First-principles data

crystal, space group, theory, remark, result
Hf2CI2, P2_1/m, r2SCAN+rVV10, -, volume per atom 24 Å³/atom
ErTaO4, C2/c, hybrid DFT (HSE06), 4f levels left out, calculated band gap E_g 5.8 eV
Li6MgTe4(201), P4_2/nmc, "HSE06, as a correction to r2SCAN+rVV10", -, HSE06-calculated ionization energy (IE) 5.11 eV; EA (HSE06) 1.78 eV
LiB, R-3m, r2SCAN+D4, -, crystallographic density D_x 1.35 g/cc; formation energy with respect to competing phases 48 meV/atom; total density of states (TDOS) at E_F 0.14 per eV per atom
MgCdTe2, I-42d, an optimally tuned hybrid with spin-orbit coupling, -, calculated band gap E_g 2.8 eV
Ti2Ta2AlC3, R-3m, DFT (r2SCAN), -, volume per atom 12 Å³/atom
TaWAl3Si, C2221, DFT (r2SCAN), -, volume per atom 15 Å³/atom
Al7O10, C2/m, DFT (r2SCAN), -, crystallographic density D_x 3.30 g/cc; formation energy with respect to competing phases 46 meV/atom; cohesive energy per atom 6.35 eV per atom
LiBaThZnSi2, P3m1, DFT (r2SCAN), -, volume per atom 24 Å³/atom
Ti14V8SiCH3Se42, R3, r2SCAN+rVV10, -, energy per unit area required to peel a layer from the bulk 8.3 meV Å⁻²
SmTc2Ge2(105), I4/mmm, DFT (r2SCAN), -, E_vac − E_F 3.8 eV
Ba3SrCu8Te8, Pm, DFT (r2SCAN), -, magnetic moment 0.0 μB per atom